First-principles data

HSE06 gives wurtzite MgSe (P63mc) (+1.5% uniaxial strain along [11-20], other dimensions held) a calculated energy gap of 3.57 eV. In the lab, unstrained MgSe (zincblende, F-43m) shows a band gap of 4.0 eV.